Calculated properties

crystal & symmetry & case & functional & remark & result & experiment \\
\hline
InHg₂AgSe₂S₂ & Fmm2, #42 & - & SCAN0 & - & computed bandgap 1.30 eV & - \\
MoPd2Au2 & P-3m1 & neutral Mo vacancy, 35-atom cell & PBEsol & - & mean density of states in a window of roughly ±0.4 eV centred on EF 0.603 states/eV per atom & - \\
CuV₃TiTa & R3m, #160 & - & SG4 & doubtful: it includes the strain energy of another functional's geometry & energy of mixing ΔE_mix (reference states: Ti₂V₃Cu and Ta₂V₃Cu, both in space group R3̄m) 4.515 meV per atom & - \\
TiTa2Ge2 & P4/mbm & - & r2SCAN & - & computed bandgap 0.00 eV & - \\
chalcopyrite cadmium germanium diphosphide & - & - & LDA & - & formation energy per atom -0.09 eV per atom & formation enthalpy = -97.2 kJ/mol \\
MoZr₅(101) slab & P4/mmm, #123 & film 12.7 angstroms in thickness & LDA & doubtful: it includes the strain energy of another functional's geometry & surface energy per unit area 2.20 J/m2 & - \\
Pt₄VSSe₉ & P3m1, #156 & tellurium dopant on a selenium site (site 8 of 9), sublattice concentration 1/27 & r2SCAN+D3(BJ) & - & unit-cell parameter a 3.697 Å; length of lattice vector c 26.52 Å; average distance from the impurity site to the 3 nearest atoms 2.619 Å; ΔV_atom/V_atom 1.201 % & - \\
Al₂TaHf₃C₂ & P3m1, #156 & yttrium dopant on a hafnium site (site 2 of 3), sublattice concentration 1/12 & r2SCAN+SOC & doubtful: it includes the strain energy of another functional's geometry & substitution energy 1.39 eV & - \\
Cu₃V₄YO₁₂ & Im3̄, #204 & neutral oxygen-site vacancy, relative to the pure elements, supercell of 40 atoms & r2SCAN+D3(BJ) & doubtful: it includes the strain energy of another functional's geometry & formation energy 4.20 eV & - \\
Sr2PdAg3Sb4 & P-4m2 & Ni substituting for Ag (5-fold site), 16.7% Ni & optB88-vdW & - & mean density of states in a window of roughly ±0.4 eV centred on EF 0.384 states/eV per atom & - \\
Ag₂TeI₄(101) slab & I4/m, #87 & film 11.0 angstroms in thickness & optB88-vdW & - & electron affinity (EA) 4.12 eV & - \\
MoPd3Rh5 & Imm2 & - & rev-vdW-DF2 & - & mean density of states in a window of roughly ±0.4 eV centred on EF 1.023 states/eV per atom & - \\
MnNi4Ge6 & I-42m & - & HSE06 & - & computed bandgap 0.00 eV & - \\
Gd2SCl4 & C2/c & (001) surface, 3.4 Å film & HSE06 & - & electron affinity (EA) 2.96 eV & - \\
ScNiPt3Au & R3m & - & HSE06 & - & computed bandgap 0.00 eV & - \\
CuRh₃(100) slab & I4/mmm, #139 & film 9.3 angstroms in thickness & PET-OMat-S (machine-learned potential) & - & surface energy per unit area 2.08 J/m2 & - \\